Relaxed structures from a DFT study of these cases:
- an N vacancy with added 2 F near the interface of HfO2 on GaN(0001)
- an N vacancy near the interface of HfO2 on GaN(0001)

They can include metastable forms and reference structures, such as a clean host or a free molecule. Learned potentials proposed many of the starting structures, and made any amorphous part.

A periodic cell (F2Ga75H4Hf36N74O73, charge +1), relaxed in r2SCAN:
264
Lattice="11.4785 0 0 -0.4415 11.47 0 0.3635 -0.1144 23.3649" pbc="T T T"
N 6.717 0.408 0.077
N 8.943 2.59 0.062
N 5.779 3.355 0.068
N 2.562 3.965 0.108
N 10.979 4.718 0.137
N 4.898 6.361 0.103
N 1.835 7.016 0.13
N 10.252 7.866 0.096
N 0.996 10.242 0.109
N 0.565 1.573 0.164
N 7 8.624 0.204
N 4.167 9.332 0.214
N 8.013 5.624 0.258
N 9.326 10.915 0.323
N 3.666 0.963 0.357
Ga 4.37 4.549 0.706
Ga 0.559 8.42 0.696
Ga 8.815 9.067 0.715
Ga 8.481 0.834 0.773
Ga 10.728 2.9 0.793
Ga 7.546 3.774 0.769
Ga 1.261 5.255 0.789
Ga 9.837 6.1 0.816
Ga 5.843 10.069 0.835
Ga 2.798 10.58 0.755
Ga 5.39 1.608 0.868
Ga 2.242 2.187 0.879
Ga 6.633 6.846 0.932
Ga 3.558 7.588 0.876
Ga -0.341 11.372 0.979
N 8.468 0.747 2.744
N 7.574 3.799 2.745
N 4.444 4.553 2.707
N 0.514 8.376 2.706
N 8.882 9.12 2.719
N 5.376 1.523 2.801
N 2.265 2.237 2.82
N 10.676 2.985 2.772
N 1.357 5.302 2.759
N 9.776 6.086 2.772
N 6.668 6.838 2.839
N 3.579 7.601 2.812
N 5.829 9.961 2.792
N 2.728 10.652 2.752
N -0.377 11.4 2.877
Ga 6.713 0.258 3.418
Ga 3.606 0.962 3.399
Ga 8.901 2.519 3.396
Ga 5.796 3.317 3.385
Ga 2.697 4.037 3.384
Ga 11.08 4.782 3.392
Ga 8.021 5.57 3.418
Ga 4.893 6.31 3.407
Ga 1.797 7.087 3.388
Ga 10.221 7.878 3.369
Ga 7.131 8.648 3.4
Ga 4.059 9.406 3.382
Ga 0.981 10.126 3.41
Ga 9.307 10.897 3.401
Ga 0.502 1.732 3.452
N 5.802 3.291 5.345
N 10.209 7.863 5.348
N 4.048 9.395 5.346
N 6.702 0.223 5.364
N 3.599 0.968 5.358
N 0.497 1.739 5.399
N 8.895 2.507 5.365
N 2.708 4.037 5.35
N 11.086 4.793 5.364
N 8.016 5.57 5.375
N 4.92 6.324 5.359
N 1.815 7.091 5.375
N 7.13 8.627 5.362
N 0.95 10.142 5.371
N 9.324 10.906 5.361
Ga 3.611 7.614 5.945
Ga 8.462 0.718 6.002
Ga 5.37 1.493 5.962
Ga 2.275 2.246 5.979
Ga 10.653 3.016 6.019
Ga 7.571 3.783 5.987
Ga 4.471 4.548 5.984
Ga 1.372 5.287 5.969
Ga 9.781 6.081 6.004
Ga 6.685 6.847 5.994
Ga 0.478 8.374 5.982
Ga 8.887 9.132 6.013
Ga 5.811 9.906 5.984
Ga 2.717 10.654 5.986
Ga 11.09 11.415 5.991
N 5.377 1.474 7.907
N 2.276 2.252 7.934
N 7.574 3.776 7.945
N 4.472 4.548 7.936
N 3.614 7.611 7.923
N 5.799 9.895 7.938
N 2.701 10.645 7.943
N 8.465 0.697 7.958
N 10.664 3.017 7.993
N 1.377 5.297 7.966
N 9.783 6.075 7.978
N 6.68 6.849 7.963
N 0.477 8.359 7.973
N 8.891 9.134 7.978
N 11.093 11.418 7.954
Ga 1.841 7.098 8.335
Ga 3.613 0.971 8.527
Ga 5.793 3.254 8.536
Ga 6.689 0.199 8.573
Ga 0.525 1.721 8.58
Ga 8.881 2.478 8.567
Ga 2.721 4.026 8.572
Ga 11.092 4.807 8.637
Ga 8.006 5.567 8.579
Ga 4.916 6.32 8.579
Ga 10.183 7.855 8.645
Ga 7.118 8.643 8.614
Ga 4.045 9.399 8.573
Ga 0.932 10.151 8.582
Ga 9.346 10.908 8.641
F 2.055 7.141 10.348
N 3.637 0.952 10.45
N 6.691 0.188 10.522
N 8.86 2.446 10.538
N 5.784 3.241 10.465
N 2.747 4.012 10.522
N 7.987 5.556 10.53
N 4.024 9.405 10.533
N 0.913 10.149 10.53
N 0.555 1.73 10.553
N 11.081 4.77 10.634
N 4.894 6.31 10.552
N 10.118 7.859 10.603
N 7.077 8.662 10.57
N 9.364 10.917 10.617
Ga 7.529 3.755 11.045
Ga 2.369 2.191 11.125
Ga 10.628 2.953 11.059
Ga 6.697 6.864 11.139
Ga 2.691 10.678 11.118
Ga 8.421 0.654 11.184
Ga 5.384 1.472 11.15
Ga 4.512 4.501 11.191
Ga 3.778 7.675 11.239
Ga 11.557 -0.008 11.291
Ga 9.704 6.072 11.339
Ga 0.193 8.605 11.345
Ga 8.797 9.156 11.339
Ga 5.766 9.949 11.27
Ga 1.368 4.971 11.399
F 0.509 6.651 12.088
O 10.609 2.821 12.925
O 7.533 3.664 12.902
H 8.838 9.218 12.89
O 2.516 11.003 12.89
O 5.371 1.29 12.951
O 2.495 2.296 12.994
O 4.871 4.263 13.003
O 2.223 5.196 13.041
O 6.396 6.922 12.966
O 3.368 7.84 13.031
O 0.325 0.12 13.149
O 8.307 0.624 13.106
O 9.18 6.2 13.102
O 0.621 8.782 13.114
O 5.616 9.925 13.118
Hf 8.828 2.482 13.923
Hf 1.523 7.043 13.903
Hf 0.72 1.968 14.009
Hf 6.566 5.141 14.085
Hf 3.924 0.845 14.153
Hf 5.148 8.084 14.209
Hf 1.242 10.245 14.429
Hf 3.533 4.423 14.515
O 11.448 5.97 14.7
O 4.787 6.113 14.657
Hf 6.902 11.111 14.665
Hf 9.453 6.207 15.048
O 6.826 9.022 14.968
O 8.85 4.146 15.056
O 1.875 0.834 15.194
O 1.541 3.436 15.202
O 3.115 10.487 15.194
O 10.452 1.9 15.387
O 5.586 0.419 15.537
O 7.76 1.723 15.534
O 4.002 2.516 15.489
O 2.443 5.977 15.451
O 1.457 8.3 15.511
O 7.453 6.378 15.61
O 5.957 4.13 15.723
O 11.31 10.183 15.847
O 8.553 10.736 15.871
O 4.299 8.429 16.128
O 9.699 7.953 16.247
Hf 0.725 4.948 16.338
Hf 10.697 0.206 16.698
Hf 5.985 2.249 16.697
Hf 7.827 8.836 16.667
O 9.994 5.245 16.847
Hf 9.347 3.164 16.921
Hf 4.228 10.45 16.876
Hf 2.973 7.198 17.021
Hf 2.509 2.214 17.059
O 6.268 10.194 17.123
Hf -0.01 8.614 17.225
O 2.465 4.352 17.339
O 4.638 5.886 17.306
Hf 6.656 5.504 17.425
O 0.705 6.595 17.534
O 0.83 1.206 17.57
O 7.496 3.493 17.559
O 11.408 3.608 17.609
O 3.535 0.528 17.731
O 6.867 7.535 17.931
O 2.024 8.929 17.904
O 9.777 1.469 18.053
O 4.434 2.85 18.115
O 10.625 10.24 18.219
O 6.088 0.908 18.318
O 8.208 9.583 18.672
Hf 3.823 4.758 18.805
O 8.434 5.841 18.781
O 4.443 9.828 18.844
Hf 10.414 5.654 18.854
O 3.068 6.745 19.076
O 10.437 7.69 19.122
Hf 11.519 2.282 19.201
Hf 6.391 10.582 19.169
O 2.128 2.742 19.316
O 5.861 4.89 19.256
Hf 4.32 1.177 19.634
O 10.056 3.749 19.616
Hf 7.928 7.607 19.721
Hf 2.863 8.962 19.737
Hf 9.643 10.503 19.971
O 11.401 0.59 20.331
O 8.355 0.194 20.429
O 2.368 10.753 20.377
O 6.449 8.943 20.452
O 5.713 0.083 20.737
O 5.551 2.53 20.683
O 1.35 5.142 20.705
O 1.351 7.924 20.851
O 3.892 4.717 20.96
O 9.041 8.765 21.018
O 10.059 5.924 21.054
O 4.004 7.933 21.13
Hf 6.145 4.436 21.167
O 6.907 6.473 21.175
O 2.954 1.52 21.334
O 11.661 2.884 21.284
O 7.926 3.446 21.264
Hf 10.844 7.854 21.305
O 11.17 9.886 21.252
Hf 2.13 3.369 21.428
Hf 2.627 6.457 21.41
Hf 7.089 1.362 21.505
Hf 1.441 -0.033 21.627
Hf 9.974 3.949 21.656
Hf 5.787 8.029 22.058
H 8.269 5.754 22.633
H 3.99 0.953 22.704
H 9.799 10.799 22.677

A periodic cell (F2Ga75H4Hf36N74O73, charge +3), relaxed in r2SCAN:
264
Lattice="11.4785 0 0 -0.4415 11.47 0 0.3635 -0.1144 23.3649" pbc="T T T"
N 6.722 0.415 0.074
N 8.955 2.592 0.084
N 5.784 3.365 0.083
N 2.571 3.966 0.103
N 4.9 6.363 0.108
N 1.837 7.017 0.107
N 10.254 7.866 0.098
N 1.008 10.248 0.112
N 0.562 1.564 0.185
N 10.987 4.718 0.154
N 6.993 8.623 0.198
N 4.17 9.336 0.226
N 8.017 5.628 0.261
N 9.323 10.909 0.317
N 3.672 0.964 0.358
Ga 4.369 4.559 0.7
Ga 0.558 8.419 0.688
Ga 8.814 9.064 0.709
Ga 8.486 0.841 0.773
Ga 10.728 2.91 0.818
Ga 7.551 3.78 0.771
Ga 1.268 5.263 0.778
Ga 9.839 6.107 0.818
Ga 5.855 10.088 0.812
Ga 2.794 10.593 0.777
Ga 5.394 1.622 0.863
Ga 2.247 2.199 0.868
Ga 6.629 6.848 0.928
Ga 3.548 7.582 0.852
Ga -0.354 11.356 0.975
N 8.471 0.749 2.742
N 7.58 3.802 2.747
N 4.445 4.557 2.703
N 1.363 5.307 2.749
N 0.517 8.379 2.699
N 8.883 9.123 2.712
N 5.38 1.528 2.796
N 2.268 2.24 2.809
N 10.683 2.987 2.786
N 9.781 6.089 2.772
N 6.672 6.841 2.834
N 3.58 7.606 2.791
N 5.832 9.966 2.77
N 2.732 10.657 2.759
N -0.377 11.399 2.869
Ga 6.717 0.26 3.419
Ga 3.615 0.966 3.403
Ga 8.905 2.52 3.406
Ga 5.803 3.321 3.388
Ga 2.702 4.038 3.385
Ga 11.09 4.786 3.4
Ga 8.027 5.571 3.423
Ga 4.899 6.31 3.403
Ga 1.805 7.089 3.389
Ga 10.227 7.879 3.373
Ga 7.136 8.646 3.398
Ga 4.069 9.401 3.381
Ga 0.987 10.123 3.415
Ga 9.308 10.896 3.408
Ga 0.512 1.729 3.459
N 5.805 3.297 5.34
N 2.709 4.042 5.344
N 4.922 6.33 5.347
N 10.211 7.87 5.343
N 4.052 9.399 5.335
N 6.704 0.227 5.357
N 3.602 0.975 5.352
N 0.502 1.742 5.396
N 8.899 2.512 5.365
N 11.091 4.799 5.362
N 8.019 5.577 5.372
N 1.818 7.097 5.366
N 7.131 8.634 5.352
N 0.952 10.147 5.365
N 9.327 10.911 5.359
Ga 3.611 7.621 5.949
Ga 8.463 0.725 6.009
Ga 5.373 1.502 5.966
Ga 2.276 2.255 5.988
Ga 10.656 3.023 6.026
Ga 7.573 3.791 5.993
Ga 4.471 4.556 5.985
Ga 1.374 5.295 5.976
Ga 9.782 6.088 6.011
Ga 6.684 6.855 5.997
Ga 0.478 8.378 5.989
Ga 8.887 9.139 6.019
Ga 5.811 9.914 5.988
Ga 2.719 10.662 5.989
Ga 11.091 11.421 6.002
N 5.382 1.478 7.901
N 2.281 2.258 7.931
N 7.58 3.781 7.941
N 4.476 4.554 7.928
N 3.618 7.616 7.916
N 5.803 9.9 7.932
N 2.705 10.65 7.936
N 8.469 0.702 7.955
N 10.671 3.022 7.989
N 1.383 5.304 7.961
N 9.789 6.082 7.974
N 6.683 6.855 7.955
N 0.482 8.365 7.968
N 8.894 9.139 7.973
N 11.098 11.423 7.953
Ga 1.847 7.103 8.343
Ga 3.619 0.975 8.531
Ga 5.8 3.259 8.537
Ga 6.695 0.203 8.577
Ga 0.531 1.726 8.589
Ga 8.889 2.483 8.572
Ga 2.727 4.031 8.577
Ga 11.098 4.812 8.641
Ga 8.012 5.573 8.581
Ga 4.922 6.324 8.582
Ga 10.189 7.861 8.65
Ga 7.124 8.646 8.619
Ga 4.05 9.402 8.576
Ga 0.937 10.155 8.587
Ga 9.352 10.912 8.648
F 2.061 7.146 10.338
N 3.644 0.958 10.447
N 6.698 0.193 10.516
N 8.868 2.451 10.534
N 5.791 3.246 10.458
N 2.753 4.018 10.518
N 7.993 5.562 10.524
N 4.9 6.316 10.546
N 4.029 9.409 10.527
N 0.919 10.153 10.528
N 0.563 1.736 10.553
N 11.087 4.775 10.628
N 10.123 7.867 10.6
N 7.082 8.667 10.566
N 9.371 10.921 10.614
Ga 7.535 3.762 11.043
Ga 5.392 1.478 11.149
Ga 2.377 2.199 11.129
Ga 10.635 2.959 11.061
Ga 6.704 6.869 11.14
Ga 2.697 10.683 11.116
Ga 8.428 0.659 11.183
Ga 4.519 4.507 11.188
Ga 3.784 7.68 11.238
Ga 11.564 -0.001 11.294
Ga 9.711 6.078 11.335
Ga 0.198 8.611 11.348
Ga 8.802 9.162 11.342
Ga 5.771 9.955 11.269
Ga 1.372 4.977 11.397
F 0.517 6.659 12.082
O 5.39 1.295 12.946
O 10.622 2.828 12.924
O 7.539 3.667 12.895
H 8.84 9.225 12.893
O 2.521 11.019 12.881
O 2.507 2.316 12.996
O 4.882 4.265 12.995
O 2.226 5.201 13.037
O 6.4 6.922 12.962
O 3.375 7.842 13.027
O 0.336 0.127 13.149
O 8.318 0.629 13.097
O 9.185 6.205 13.092
O 0.632 8.788 13.112
O 5.618 9.931 13.112
Hf 8.837 2.487 13.914
Hf 1.529 7.049 13.901
Hf 0.73 1.974 14.008
Hf 3.942 0.848 14.147
Hf 6.575 5.141 14.08
Hf 5.154 8.083 14.202
Hf 1.255 10.254 14.42
Hf 3.531 4.423 14.496
O 11.457 5.973 14.697
O 4.791 6.107 14.652
Hf 6.911 11.114 14.65
O 8.852 4.152 15.046
Hf 9.462 6.212 15.036
O 6.833 9.027 14.954
O 1.901 0.842 15.189
O 1.545 3.435 15.215
O 3.132 10.481 15.176
O 10.462 1.906 15.386
O 5.599 0.419 15.533
O 7.774 1.725 15.526
O 4.023 2.525 15.475
O 2.45 5.979 15.454
O 1.461 8.303 15.512
O 7.462 6.392 15.6
O 5.985 4.136 15.731
O 11.325 10.197 15.842
O 8.562 10.737 15.865
O 4.308 8.423 16.123
O 9.714 7.959 16.236
Hf 0.733 4.959 16.339
Hf 7.839 8.831 16.645
Hf 10.696 0.207 16.69
Hf 6.006 2.249 16.685
O 9.994 5.251 16.837
Hf 9.357 3.167 16.904
Hf 4.238 10.445 16.859
Hf 2.528 2.211 17.031
Hf 2.986 7.2 17.019
O 6.278 10.187 17.115
Hf 0.002 8.619 17.2
O 2.468 4.348 17.346
O 4.654 5.896 17.309
Hf 6.683 5.498 17.408
O 0.708 6.6 17.544
O 0.835 1.234 17.553
O 7.515 3.481 17.559
O 3.543 0.521 17.713
O 11.402 3.653 17.651
O 6.898 7.525 17.923
O 2.041 8.928 17.895
O 9.795 1.476 18.053
O 4.444 2.842 18.103
O 10.647 10.237 18.216
O 6.093 0.906 18.321
O 8.227 9.577 18.659
Hf 3.849 4.748 18.779
Hf 10.43 5.623 18.85
O 8.445 5.806 18.788
O 4.453 9.83 18.835
O 3.084 6.747 19.097
O 10.395 7.664 19.136
Hf 6.404 10.574 19.147
Hf 11.53 2.275 19.192
O 5.884 4.871 19.238
O 2.157 2.72 19.326
Hf 4.321 1.161 19.609
O 10.07 3.728 19.65
Hf 7.971 7.597 19.69
Hf 2.869 8.983 19.723
Hf 9.651 10.495 19.96
O 11.402 0.589 20.328
O 2.359 10.781 20.334
O 8.363 0.186 20.414
O 6.47 8.932 20.426
O 5.715 0.067 20.73
O 5.551 2.521 20.682
O 1.328 5.139 20.684
O 1.344 7.936 20.823
O 3.896 4.724 20.941
O 9.043 8.771 21.027
Hf 6.166 4.419 21.133
O 10.062 5.909 21.077
O 6.917 6.466 21.166
O 3.999 7.971 21.154
O 0.217 2.864 21.313
O 7.936 3.425 21.278
Hf 2.621 6.459 21.338
Hf 10.841 7.848 21.284
O 11.177 9.885 21.258
O 2.962 1.509 21.365
Hf 2.162 3.368 21.381
Hf 7.09 1.343 21.472
Hf 1.441 -0.024 21.598
Hf 9.989 3.94 21.657
Hf 5.811 8.008 22.006
H 8.283 5.749 22.633
H 3.99 0.944 22.701
H 9.798 10.79 22.67

A periodic cell (F2Ga75H4Hf36N74O73, net moment 1 μB), relaxed in r2SCAN:
264
Lattice="11.4785 0 0 -0.4415 11.47 0 0.3635 -0.1144 23.3649" pbc="T T T"
N 6.716 0.409 0.07
N 8.942 2.589 0.05
N 5.778 3.354 0.057
N 2.561 3.963 0.1
N 10.977 4.717 0.126
N 4.898 6.359 0.091
N 1.833 7.015 0.119
N 10.251 7.866 0.09
N 0.995 10.242 0.1
N 0.565 1.571 0.154
N 8.013 5.623 0.248
N 6.998 8.624 0.196
N 4.167 9.332 0.206
N 9.325 10.915 0.314
N 3.667 0.961 0.352
Ga 4.369 4.548 0.702
Ga 0.559 8.419 0.693
Ga 8.812 9.067 0.713
Ga 8.48 0.834 0.769
Ga 10.727 2.898 0.789
Ga 7.545 3.773 0.764
Ga 1.26 5.254 0.785
Ga 9.835 6.099 0.811
Ga 5.841 10.069 0.832
Ga 2.797 10.579 0.754
Ga 5.39 1.608 0.865
Ga 2.242 2.184 0.876
Ga 6.633 6.845 0.928
Ga 3.556 7.586 0.87
Ga -0.343 11.37 0.975
N 8.466 0.747 2.737
N 7.573 3.799 2.736
N 4.443 4.553 2.698
N 1.355 5.302 2.749
N 0.512 8.376 2.697
N 8.88 9.121 2.711
N 2.727 10.652 2.745
N 5.375 1.524 2.795
N 2.264 2.237 2.812
N 10.675 2.984 2.764
N 9.774 6.086 2.763
N 6.666 6.839 2.832
N 3.578 7.601 2.802
N 5.827 9.961 2.785
N -0.379 11.4 2.869
Ga 6.711 0.258 3.418
Ga 3.605 0.962 3.398
Ga 8.899 2.519 3.394
Ga 5.795 3.318 3.384
Ga 2.696 4.037 3.381
Ga 11.078 4.782 3.39
Ga 8.019 5.57 3.416
Ga 4.891 6.31 3.407
Ga 1.795 7.088 3.385
Ga 10.219 7.878 3.366
Ga 7.129 8.649 3.399
Ga 4.057 9.405 3.383
Ga 0.98 10.126 3.408
Ga 9.305 10.897 3.4
Ga 0.501 1.732 3.45
N 5.801 3.291 5.341
N 2.707 4.037 5.343
N 10.206 7.865 5.34
N 4.047 9.394 5.343
N 6.7 0.223 5.362
N 3.598 0.969 5.354
N 0.496 1.739 5.393
N 8.894 2.507 5.36
N 11.084 4.793 5.357
N 8.013 5.571 5.37
N 4.917 6.325 5.356
N 1.812 7.091 5.367
N 7.128 8.628 5.359
N 0.949 10.143 5.365
N 9.322 10.906 5.357
Ga 8.461 0.719 6.003
Ga 5.369 1.494 5.963
Ga 2.273 2.248 5.98
Ga 10.652 3.017 6.019
Ga 7.57 3.784 5.988
Ga 4.469 4.548 5.984
Ga 1.37 5.288 5.969
Ga 9.778 6.083 6.002
Ga 6.682 6.848 5.996
Ga 3.605 7.614 5.95
Ga 0.475 8.374 5.982
Ga 8.886 9.132 6.014
Ga 5.808 9.906 5.986
Ga 2.716 10.654 5.987
Ga 11.089 11.416 5.992
N 5.376 1.475 7.908
N 2.275 2.253 7.934
N 7.573 3.778 7.945
N 4.471 4.549 7.935
N 3.605 7.611 7.93
N 5.796 9.896 7.94
N 2.701 10.648 7.943
N 8.462 0.699 7.96
N 10.662 3.018 7.991
N 1.374 5.297 7.963
N 9.778 6.079 7.974
N 6.675 6.852 7.964
N 0.471 8.365 7.97
N 8.887 9.136 7.979
N 11.09 11.421 7.953
Ga 1.829 7.098 8.353
Ga 3.612 0.973 8.529
Ga 5.793 3.257 8.537
Ga 6.687 0.2 8.576
Ga 0.523 1.724 8.583
Ga 8.881 2.481 8.569
Ga 2.72 4.029 8.574
Ga 11.087 4.81 8.638
Ga 8.004 5.57 8.581
Ga 4.911 6.322 8.582
Ga 10.18 7.856 8.648
Ga 7.117 8.644 8.618
Ga 4.041 9.398 8.579
Ga 0.93 10.155 8.58
Ga 9.345 10.909 8.643
F 2.008 7.16 10.395
N 6.692 0.189 10.527
N 3.64 0.955 10.453
N 8.862 2.445 10.544
N 5.788 3.242 10.468
N 2.754 4.012 10.525
N 7.983 5.56 10.536
N 4.025 9.406 10.542
N 0.915 10.156 10.529
N 0.557 1.731 10.561
N 11.073 4.773 10.633
N 4.889 6.314 10.558
N 10.122 7.86 10.61
N 7.08 8.665 10.576
N 9.365 10.916 10.621
Ga 7.532 3.758 11.045
Ga 2.371 2.196 11.126
Ga 10.631 2.958 11.061
Ga 6.693 6.869 11.138
Ga 2.691 10.682 11.116
Ga 8.424 0.654 11.183
Ga 5.386 1.474 11.15
Ga 4.516 4.503 11.19
Ga 3.765 7.676 11.249
Ga 11.559 -0.01 11.291
Ga 9.702 6.073 11.344
Ga 0.224 8.586 11.325
Ga 8.805 9.156 11.344
Ga 5.768 9.95 11.274
Ga 1.367 4.975 11.398
F 0.452 6.619 12.147
O 10.607 2.817 12.933
O 7.534 3.662 12.909
H 8.829 9.226 12.898
O 2.522 11.007 12.892
O 5.377 1.295 12.955
O 2.508 2.297 13.004
O 4.881 4.266 13.008
O 2.237 5.206 13.048
O 6.395 6.928 12.972
O 8.308 0.622 13.113
O 9.161 6.191 13.114
O 3.373 7.851 13.055
O 0.647 8.781 13.104
O 5.623 9.935 13.13
O 0.331 0.119 13.158
Hf 8.828 2.48 13.923
Hf 1.527 7.043 13.906
Hf 0.725 1.97 14.004
Hf 6.57 5.146 14.081
Hf 3.927 0.85 14.15
Hf 5.15 8.083 14.211
Hf 1.246 10.246 14.423
Hf 3.535 4.427 14.511
O 11.448 5.973 14.718
O 4.79 6.114 14.665
Hf 6.902 11.107 14.662
O 6.83 9.019 14.973
O 8.86 4.141 15.063
Hf 9.454 6.2 15.053
O 1.877 0.838 15.199
O 1.543 3.436 15.206
O 3.115 10.491 15.2
O 10.456 1.896 15.392
O 5.589 0.423 15.538
O 7.765 1.725 15.543
O 4.008 2.52 15.493
O 2.444 5.976 15.462
O 1.457 8.297 15.52
O 7.456 6.378 15.618
O 5.972 4.133 15.728
O 11.312 10.18 15.844
O 8.556 10.733 15.873
O 4.302 8.433 16.136
Hf 0.728 4.947 16.346
O 9.7 7.951 16.251
Hf 10.702 0.205 16.692
Hf 5.989 2.252 16.693
Hf 7.83 8.835 16.668
Hf 9.349 3.158 16.923
O 9.993 5.238 16.859
Hf 4.232 10.457 16.876
Hf 2.977 7.204 17.022
Hf 2.506 2.213 17.055
O 6.271 10.196 17.125
Hf -0.01 8.612 17.223
O 2.463 4.35 17.349
O 4.641 5.886 17.308
Hf 6.661 5.502 17.427
O 0.697 6.591 17.549
O 0.834 1.194 17.573
O 7.499 3.491 17.568
O 11.415 3.592 17.601
O 3.535 0.529 17.73
O 6.867 7.537 17.934
O 2.019 8.928 17.908
O 9.78 1.46 18.055
O 4.435 2.852 18.115
O 10.627 10.237 18.218
O 6.084 0.907 18.315
O 8.207 9.587 18.674
Hf 3.826 4.761 18.804
O 8.431 5.841 18.785
O 4.442 9.827 18.842
Hf 10.414 5.658 18.857
O 3.073 6.75 19.076
O 10.419 7.692 19.124
Hf 11.521 2.277 19.199
Hf 6.389 10.584 19.17
O 2.132 2.724 19.315
O 5.862 4.892 19.258
Hf 4.316 1.185 19.63
O 10.059 3.748 19.61
Hf 7.93 7.61 19.72
Hf 2.86 8.968 19.738
Hf 9.642 10.505 19.968
O 11.395 0.591 20.335
O 8.352 0.197 20.426
O 2.366 10.76 20.373
O 6.447 8.944 20.45
O 5.71 0.087 20.734
O 5.55 2.535 20.68
O 1.356 5.138 20.687
O 1.346 7.921 20.841
O 3.892 4.718 20.958
O 9.039 8.772 21.021
O 10.063 5.923 21.053
O 3.999 7.939 21.129
Hf 6.146 4.441 21.171
O 6.91 6.475 21.171
O 11.174 9.887 21.243
O 2.956 1.522 21.337
O 11.662 2.886 21.278
O 7.926 3.449 21.257
Hf 10.841 7.858 21.306
Hf 2.131 3.369 21.428
Hf 2.626 6.457 21.402
Hf 7.086 1.367 21.503
Hf 1.44 -0.03 21.629
Hf 9.975 3.947 21.654
Hf 5.785 8.03 22.058
H 8.269 5.755 22.624
H 3.993 0.951 22.699
H 9.795 10.801 22.668
